Formula & Symmetry & System & Theory & Remark & Result & experiment \\
\hline
Zr3In & P63/mmc & Cd atom occupying an In lattice site (CdIn) (site 2 of 2), 1 out of 8 & GGA-PBEsol & - & substitution energy 0.70 eV & - \\
Cd5SeTe4 & I-4m2 & (100) surface, 6.8 Å film & PBEsol+D3 & doubtful: it includes the strain energy of another functional's geometry & surface energy 0.45 J/m² & - \\
La2Zn2AlIn & Cm & - & AM05 & - & density of states within about 0.4 eV of the Fermi level 0.644 states/eV per atom & - \\
Mg4Zr5 & I4/mmm & - & HSE & - & density of states within about 0.2 eV of the Fermi level 0.854 states/eV per atom & - \\
RhCu7 & Fm-3m & neutral vacant Cu site (VCu) (next to 12 Cu), supercell of 32 atoms & TM & doubtful: the k-mesh, or the interpolation on it, may be too coarse & density of states within about 0.4 eV of the Fermi level 0.518 states/eV per atom & - \\
CuFeSb & - & film with its surfaces parallel to the (11-20) planes, thickness t ≈ 8 Å & r²SCAN & - & density of states within about 0.2 eV of the Fermi level 0.511 states/eV per atom; spin polarisation near the Fermi level -14.01 %; largest spin moment on one atom 3.169 μB & - \\
ZrNbMn4 & F-43m & - & r²SCAN & - & density of states within about 0.4 eV of the Fermi level 0.868 states/eV per atom; spin polarisation near the Fermi level 23.39 %; largest spin moment on one atom 2.017 μB & - \\
SiO2 & P6322 & - & HSE & - & calculated widest gap near the Fermi level 7.296 eV; calculated gap between filled and empty levels 7.296 eV & SiO2 (phase not stated): band gap 9.0 eV (300 K) \\
La3Al4Si6 & P-3m1 & - & r²SCAN & - & density of states within about 0.4 eV of the Fermi level 0.330 states/eV per atom & - \\
AuSn3 & C2 & neutral Sn on the Au site (SnAu), supercell of 32 atoms & HISS & - & density of states within about 0.4 eV of the Fermi level 0.378 states/eV per atom & - \\
HfCr3C2N2 & P-1 & - & GGA-PBEsol & doubtful: it relaxed to a cell whose proportions differ from the given one's by over 8% & density of states within about 0.4 eV of the Fermi level 0.500 states/eV per atom & - \\
ordered GaAs0.375Sb0.625 & Amm2 & Te atom occupying a Sb lattice site (TeSb) (site 3 of 4), 1 out of 10 & BEEF-vdW & doubtful & substitution energy -0.03 eV & - \\
La6PtSe5 & C2/m & (010) surface, 6.4 Å film & GGA-PBEsol & - & surface energy 0.97 J/m² & - \\
Fe8Zn (110) surface & I4/mmm & d_slab = 11.9 Å & GGA-PBEsol & - & net magnetic moment 2.04 μB per atom & - \\
Ta3Al2 & P4/mbm & (100) surface, 10.4 Å film & LDA & doubtful: it includes the strain energy of another functional's geometry & surface energy 2.93 J/m² & - \\
ScNi4Ga & F-43m & - & SCAN & - & density of states within about 0.4 eV of the Fermi level 0.730 states/eV per atom & - \\